Computed values

With r²SCAN+rVV10, we obtain for AcPaC2(10-17) [#166] a work function of 2.3 eV. With HSE06, we obtain for Ga4Al2O9 [#165] a complexity factor of the electrons in HSE06 of 1, an electron mass in HSE06, in the lightest direction of 0.31 mₑ, an electron mass in HSE06, in the heaviest direction of 0.33 mₑ, a least vertical distance from the electrons' band to the next, near its edge, in HSE06 of 1.17 eV, an assured complexity factor of the electrons in HSE06 of 1 and an assured density-of-states mass of the electrons in HSE06 of 0.31 mₑ. Calculations on CaSb2O4 [P21/m] with r²SCAN yield a net magnetic moment of 0.0 μB/atom. Calculations on SrLu2Ga2OS6 [#149] with a fit to the RPA's screening (on r²SCAN's bands) yield an inverse range of the screening of 1.25 Å⁻¹. With r²SCANh, we obtain for Tl4Sr8PdNb10MoO40 [#83] a formation energy of -2.8 eV/atom. Calculations on Sr2Ni9B [P6/mmm] with r²SCAN yield a bulk modulus of 130 GPa. Calculations on CuZnSc2GaO6 [#11] with r²SCAN yield a net magnetic moment of 0.0 μB/atom. With r²SCAN, we obtain for Mg4Nb2O9(0001) [#165] an ionization energy of 5.7 eV. With r²SCAN+U, we obtain for AlCrSbO6 [#102] a formation energy of -2.3 eV/atom. With the study of doping limits (r²SCAN, against HSE06's band edges), we obtain for HgZnSn2P4 [I-42m] a p-type doping limit above the valence-band top of 0.34 eV and a n-type doping limit below the conduction-band bottom of -0.43 eV. With revTPSS, we obtain for Ir2ZnB2 [#139] a density of 14.42 g/cm³ and a states at Fermi level of 0.24 per eV per atom. With HSE06, we obtain for NiSbAsO6 [#149] a calculated least direct gap of 4.53 eV, a density of 6.12 g/cm³ and an energy above competing phases of 70 meV/atom.